Simulation summary

Calculations on Sr2Cu2O5 (Pbam) with r2SCAN meta-GGA (remark: only rough, in a semimetal) yield a second-highest principal plasma energy divided by the highest of 0.51. Calculations on Ca₂HgN (Cmcm) with r2SCAN+rVV10 yield a second-highest principal plasma energy divided by the highest of 0.69. With r2SCAN meta-GGA, we obtain for AlLi₅MgSn (R3m) a second-highest principal plasma energy divided by the highest of 1. Calculations on ZrHSe (P-6m2) with r2SCAN+rVV10 yield a second-highest principal plasma energy divided by the highest of 0.89. Calculations on HfHCl (R-3m) with r2SCAN+rVV10 yield a second-highest principal plasma energy divided by the highest of 1. With r2SCAN+rVV10, we obtain for K2BaHgBi2 (Pmc21) (remark: only rough, in a semimetal) a second-highest principal plasma energy divided by the highest of 0.65. Calculations on Al₈Au₃Pt (Pm3̄m) with r2SCAN meta-GGA yield a second-highest principal plasma energy divided by the highest of 1. Calculations on Cu₅Li₉Si₅ (R3m) with r2SCAN meta-GGA yield a second-highest principal plasma energy divided by the highest of 1. Calculations on chalcopyrite CdSnAs2 (I-42d) with r2SCAN+rVV10 (remark: only rough, in a semimetal) yield a second-highest principal plasma energy divided by the highest of 0.79. With r2SCAN+rVV10, we obtain for AcGaO (Cmcm) a second-highest principal plasma energy divided by the highest of 0.99. With r2SCAN meta-GGA, we obtain for Ge₃Li₇Zn₅ (P4̄3m) a second-highest principal plasma energy divided by the highest of 1 and an a* − b* of 43. With r2SCAN+rVV10, we obtain for Bi2SnTe2 (P-3m1) (remark: only rough, in a semimetal) a second-highest principal plasma energy divided by the highest of 1. With r2SCAN meta-GGA, we obtain for LiSc2O3 (I41/amd) a second-highest principal plasma energy divided by the highest of 1, an average interband ε_2 from 800 to 2500 nm of 7.2, an average C_abs/V of a small sphere in water (λ = 700–1350 nm) of 32.2 μm² per μm³ and an average C_abs/V of a small sphere in water (λ = 400–700 nm) of 31.9 μm² per μm³. Calculations on AlCu₃Li₄P₄ (P4̄3m) with r2SCAN meta-GGA yield a second-highest principal plasma energy divided by the highest of 1 and an a* − b* of 17. Calculations on KO₅Ta₂ (I4₁/amd) with r2SCAN meta-GGA yield a second-highest principal plasma energy divided by the highest of 1, an average interband ε_2 from 800 to 2500 nm of 6.5, an average C_abs/V of a small sphere in water (λ = 700–1350 nm) of 27.6 μm² per μm³ and an average C_abs/V of a small sphere in water (λ = 400–700 nm) of 13.4 μm² per μm³. With r2SCAN meta-GGA, we obtain for Hg₂NaSr (Fm3̄m) a second-highest principal plasma energy divided by the highest of 1. With r2SCAN meta-GGA, we obtain for MgTi3N4 (Pm-3m) a second-highest principal plasma energy divided by the highest of 1, an average interband ε_2 from 800 to 2500 nm of 4.2, an average C_abs/V of a small sphere in water (λ = 700–1350 nm) of 21.2 μm² per μm³ and an average C_abs/V of a small sphere in water (λ = 400–700 nm) of 13.1 μm² per μm³. Calculations on O₆Ta₂Y (Pmn2₁) with r2SCAN meta-GGA yield a second-highest principal plasma energy divided by the highest of 0.71, an average interband ε_2 from 800 to 2500 nm of 4.3, an average C_abs/V of a small sphere in water (λ = 700–1350 nm) of 29.1 μm² per μm³ and an average C_abs/V of a small sphere in water (λ = 400–700 nm) of 4.7 μm² per μm³. With r2SCAN meta-GGA, we obtain for MgPbPt (F4̄3m) a second-highest principal plasma energy divided by the highest of 1, an average interband ε_2 from 800 to 2500 nm of 22.1, an average C_abs/V of a small sphere in water (λ = 700–1350 nm) of 3.6 μm² per μm³ and an average C_abs/V of a small sphere in water (λ = 400–700 nm) of 30.6 μm² per μm³. With DFT (PBEsol), we obtain for AsCa (P6̄2m) (wavelength: 633, thickness: 10) (remark: only rough, in a semimetal) a second-highest principal plasma energy divided by the highest of 0.31. Calculations on LiSb (P4/mmm) with r2SCAN meta-GGA yield a second-highest principal plasma energy divided by the highest of 1. With r2SCAN+rVV10, we obtain for Rb2Cd3SnAs4 (Cm) (remark: only rough, in a semimetal) a second-highest principal plasma energy divided by the highest of 0.86. With r2SCAN+rVV10, we obtain for PbBi2Te2 (P-3m1) (remark: only rough, in a semimetal) a second-highest principal plasma energy divided by the highest of 1. Calculations on BBeW (I4₁md) (wavelength: 633, thickness: 10) with DFT (PBEsol) yield a second-highest principal plasma energy divided by the highest of 0.98, a 633 nm reflectivity of 64 %, a plasmonic FOM (−Re ε/Im ε) at 633 nm of 0.43, a lightness index L* of 81, a color coordinate a* of 1 and a b* component in CIE L*a*b* color space of 11. Calculations on Mo₃S₁₀Ti₂ (P3m1) with r2SCAN meta-GGA (remark: only rough, in a semimetal) yield a second-highest principal plasma energy divided by the highest of 1. Calculations on AlNSc₃ (Pm3̄m) with r2SCAN meta-GGA yield a second-highest principal plasma energy divided by the highest of 1. Calculations on NaZn4Sb3 (P63/mmc) with r2SCAN meta-GGA (remark: only rough, in a semimetal) yield a second-highest principal plasma energy divided by the highest of 1.